DFT results

Calculations on Cd5Mg2Te7 (R3m) (-2.4% uniaxial strain along [0001], other dimensions held) with r²SCAN yield an average nearest-neighbor distance of 2.794 Å, a distance from cadmium to the closest atom in its first coordination shell of 2.808 Å and a largest Cd–ligand distance in the first coordination shell of 2.819 Å.

With r2SCAN+rVV10, we obtain for MnRuBr6 (C2/m) (at the lattice parameters of CuRuBr6) an average nearest-neighbor distance of 2.490 Å and a mean distance between the manganese site and the 4 closest atoms of 2.529 Å.

Calculations on InFeGaF6 (C2) (moments alternating up-down-up-down) with PBEsol yield an average nearest-neighbor distance of 2.018 Å.

With rVV10, we obtain for TiV3Te8 (R-3m) (120° magnetic order) an average nearest-neighbor distance of 2.754 Å.

With HSE06+D3, we obtain for C18H12F4 (P-1) (uniaxial [010] strain of +2%, laterally clamped) an average nearest-neighbor distance of 1.165 Å, a distance from carbon to the closest atom in its first coordination shell of 1.080 Å and a largest C–ligand distance in the first coordination shell of 1.450 Å.

With r²SCAN, we obtain for HfZr5C6 (C2/m) ((100) plane strained biaxially by +2.25%, remaining dimensions unchanged) an average nearest-neighbor distance of 2.377 Å, a distance from carbon to the closest atom in its first coordination shell of 2.368 Å and a largest C–ligand distance in the first coordination shell of 2.400 Å.

Calculations on Hf4Co2Cu (R-3m) (uniaxial [0001] strain of +2.4%, laterally clamped) with r²SCAN yield an average nearest-neighbor distance of 2.673 Å, a distance from cobalt to the closest atom in its first coordination shell of 2.650 Å and a largest Co–ligand distance in the first coordination shell of 3.134 Å.

With r²SCAN, we obtain for ordered Ta0.5Nb0.5Ru2 (P-3m1) (at the lattice parameters of TaNbCo4) an average nearest-neighbor distance of 2.493 Å and a mean distance between the ruthenium site and the 6 closest atoms of 2.409 Å.

With r²SCAN, we obtain for hcp Ni (P63/mmc) (+2.25% shear strain between [0001] and [1-100]) an average nearest-neighbor distance of 2.446 Å, a distance from nickel to the closest atom in its first coordination shell of 2.446 Å and a largest Ni–ligand distance in the first coordination shell of 2.507 Å.

With PBEsol, we obtain for FePt3Pd3 (Cm) (at the lattice parameters of FeCo3Pd3) an average nearest-neighbor distance of 2.550 Å and a mean distance between the platinum site and the 12 closest atoms of 2.618 Å.

Calculations on Rb2MgH4 (I4/mmm) (at the lattice parameters of Cs2MgH4) with PBEsol yield an average nearest-neighbor distance of 2.297 Å and a mean distance between the rubidium site and the 9 closest atoms of 2.997 Å.

With r2SCAN+D3(BJ), we obtain for BiTaSe4 (C2/m) (at the lattice parameters of BiTaS4) an average nearest-neighbor distance of 2.605 Å.